Simulation summary

cleavage of SiCH3* into CH3* and Si* on Al/Cu-terminated η2-CuAl(001) (setting with b shortest and a longest) by rev-vdW-DF2 => carbon-silicon distance in the activated complex (bond being broken) 2.40 Å, magnitude of the imaginary vibrational wavenumber at the saddle point, slab kept rigid 216 cm⁻¹, net charge on the adsorbate at the saddle point (Bader partitioning) -1.25 e, zero-point energy correction to the forward activation energy -0.05 eV